{"compound": "Co-for-Ru substitution at the Σ5 (210)[001] symmetric tilt grain boundary in RuAl of CsCl type", "system": "most favorable segregation site, 1 solute per 1.19 nm²", "method": "DFT-r2SCAN", "shortest Co-Al distance from the solute [angstrom]": 2.39, "shortest Co-Ru distance from the solute [angstrom]": 2.50, "Bader charge of the Co solute [e]": 0.00, "μ_Hirshfeld(Co solute) [μB]": 2.00, "V_Voronoi of the Co solute [Å³]": 14.6}